Computed values

According to evGW0@r²SCAN, orthorhombic Ga2Al3P4As (Imm2) (at p = 8 GPa) has a calculated VBM–CBM gap of 2.04 eV.
According to HSE06, monoclinic MgHg2S3 (Cc) (uniaxially strained by +2.4% along [010]) has a calculated VBM–CBM gap of 1.55 eV.
According to HSE06, orthorhombic MnNi5 (Cmmm) (under +2.25% shear between [100] and [010]) has a calculated VBM–CBM gap of 0.00 eV.
At the r2SCAN level, trigonal Cs3F2I (P-3m1) shows a calculated VBM–CBM gap of 3.80 eV.
According to r²SCAN0, monoclinic Ga2SeS (Cm) has a calculated VBM–CBM gap of 2.76 eV.
According to LDA, tetragonal BeTe (P4_2/mnm) has a calculated VBM–CBM gap of 1.77 eV. Experimentally, BeTe (F-43m) has a band gap of 2.8 eV.
According to PBEsol, cubic BaRuIn3 (Pm-3m) has a calculated VBM–CBM gap of 0.00 eV.
At the HSE06 level, triclinic RbScZnBr3Cl3 (P1) shows a calculated VBM–CBM gap of 4.51 eV.
According to HSE06, NbTa2W3 (P-3m1) has a calculated VBM–CBM gap of 0.00 eV.
According to HISS, orthorhombic AgMg3Zn2 (Amm2) has a calculated VBM–CBM gap of 0.00 eV.
At the DD-r²SCANH level, orthorhombic ScInS3 (Cmc2_1) shows a calculated VBM–CBM gap of 3.04 eV.
According to SCAN0, orthorhombic In5PAs2Sb2 (Imm2) (under +3.6% shear between [100] and [001]) (remark: doubtful: the step to a band edge, which was taken from another method's bands, may not hold here) has a calculated VBM–CBM gap of 0.74 eV.
According to HSE06, trigonal RbScZnBr6 (P312) has a calculated VBM–CBM gap of 4.28 eV.
According to ωB97X, rhombohedral Sn2O3 (R-3) has a calculated VBM–CBM gap of 7.33 eV.
According to HSE06, MnCoPtNi (Pmmm) (+0.75% biaxial strain in the (001) plane) has a calculated VBM–CBM gap of 0.00 eV.
According to DD-r²SCANH, rhombohedral NaLaTe2 (R-3m) has a calculated VBM–CBM gap of 2.54 eV.
According to SOGGA, Zn2HgSe2Te (Cm) has a calculated VBM–CBM gap of 0.00 eV.
At the r2SCAN level, tetragonal Ba3LaC4 (I4/mmm) (lattice parameters set to Ba3LaO4 values) shows a calculated VBM–CBM gap of 0.00 eV.
According to LDA, tetragonal ScRhAu2 (I4/mmm) has a calculated VBM–CBM gap of 0.00 eV.
According to revM06, Al3N2P (Imm2) (+1.6% biaxial strain in the (001) plane) has a calculated VBM–CBM gap of 2.17 eV.
At the PBEsol level, hcp Hf (P6_3/mmc) shows a calculated VBM–CBM gap of 0.00 eV. In experiments on it, the band gap is 0 eV (hcp, a metal, no gap).
At the BEEF-vdW level, tetragonal CoCuAl (I4mm) shows a calculated VBM–CBM gap of 0.00 eV.
According to LDA, monoclinic AsPTe3 (Cm) has a calculated VBM–CBM gap of 0.21 eV.
According to PBEsol, tetragonal BaNbRhAs2 (I-4m2) has a calculated VBM–CBM gap of 0.00 eV.
According to r2SCAN, tetragonal BaCuGe3 (I4mm) (lattice parameters set to BaAuGe3 values) has a calculated VBM–CBM gap of 0.00 eV.
According to r²SCAN+D3(BJ)-ATM, tetragonal Ag4O3 (I4_1/amd) has a calculated VBM–CBM gap of 0.00 eV.
According to LC-ωPBE, monoclinic TeBr3 (Cm) (at p = 1.5 GPa) has a calculated VBM–CBM gap of 7.27 eV.
At the r2SCAN level, rutile NbO2 (P42/mnm) (on the lattice of MoO2) shows a calculated VBM–CBM gap of 0.00 eV. When unstrained NbO2 (I41/a) is measured, the band gap is 0.88 eV.
According to DD-RSH-CAM, orthorhombic B3NP2 (Imm2) (uniaxially strained by +2.4% along [001]) has a calculated VBM–CBM gap of 1.56 eV.
At the WC level, cubic Ta2NbIr (Fm-3m) shows a calculated VBM–CBM gap of 0.00 eV.
At the HSE06 level, monoclinic Mg2Sn2GeO8 (C2) shows a calculated VBM–CBM gap of 4.36 eV.
At the evGW@r²SCAN level, triclinic NaAg2BiBr3Cl3 (P1) shows a calculated VBM–CBM gap of 4.82 eV.